Simulation summary

Task: estimate the HSE06 ΔSCF on r²SCAN+rVV10 geometries result for a C atom (bonded to 3 H and C; one of 8 alike) of intact adsorbed Hf(OiPr)4 on (101) face of alpha-cristobalite SiO2 carrying 4.9 hydroxyls per square nanometre as single silanols (adsorbate coverage of 0.61 per nm²) (remark: not checked against measurements; at best metastable, as a reacted form is lower).
Answer: core-level C 1s binding-energy shift (relative to C bonded to 3 H and C in gaseous Hf(OiPr)4) -0.21 eV

Q: What does r²SCAN give for a Ga atom (bonded to 4 O; 3.73 Å from the defect) at interstitial H (charge +1; as a hydroxyl; nearest metals In at 2.6 Å, In at 2.7 Å, Ga at 3.0 Å, Ga at 3.0 Å and Zn at 3.4 Å) in amorphous form of InGaZnO4 (remark: not checked against measurements; a learned potential made the glass; without the cell's charged background, about 0.2 eV higher per unit of positive charge; with the core hole its sign may differ)?
A: The initial-state Ga 1s core-level binding energy shift relative to the Ga average in the defect-free film is -0.17 eV and the initial-state Ga 1s core-level shift (CLS) from the same atom's binding energy in the pristine structure is -0.09 eV.